First-principles data

Formula & Symmetry & System & Functional & Remark & Volume [Å³ per atom] \\
\hline
Ni0.25Mg0.75PdF6 & R-3 & random alloy & r2SCAN+U & - & 11.9 \\
Y1.25Gd0.75Ti2O7 & Fd-3m & randomly substituted solid solution & DFT (r2SCAN) & - & 11.8 \\
C2 Si1 Ta4 & Cmcm & - & DFT (r2SCAN) & - & 13.4 \\
SrSn0.625Zr0.375O3 & Pnma & randomly substituted solid solution & DFT (r2SCAN) & - & 13.5 \\
Cl8 H2 Pa1 Rb1 & P-1 & - & r2SCAN+rVV10 & - & 25.9 \\
Cd1 S5 Zn4 & P3m1 & - & DFT (r2SCAN) & - & 20.7 \\
Br6 Ir1 Rh1 & C2 & - & r2SCAN+rVV10 & - & 26.0 \\
Sc0.5Ti0.5B2 & P6/mmm & randomly substituted solid solution & DFT (r2SCAN) & - & 9.2 \\
V0.5Nb1.5B3 & Cmcm & random alloy & DFT (r2SCAN) & - & 9.7 \\
Co0.833Ni2.167V2O8 & Cmce & randomly substituted solid solution & r2SCAN+U & - & 10.8 \\
Ta0.722Nb0.278Si2 & P6222 & random alloy & DFT (r2SCAN) & - & 14.4 \\
Ti5Ge2.25Ga0.75 & P63/mcm & random alloy & DFT (r2SCAN) & - & 16.1 \\
CuIn0.5B0.5S2 & I-42d & random alloy & DFT (r2SCAN) & - & 17.4 \\
Al0.25B0.75N & P6_3/mmc & randomly substituted solid solution & r2SCAN+rVV10 & The cell didn't keep the structure that is given, since its atoms moved up to 1.1 Å from their sites, so its values are those of a distorted form & 9.3 \\
Co0.75Ru0.25 & P6_3/mmc & randomly substituted solid solution & DFT (r2SCAN) & - & 11.6 \\
Cr0.75V0.25B2 & P6/mmm & randomly substituted solid solution & DFT (r2SCAN) & - & 7.8 \\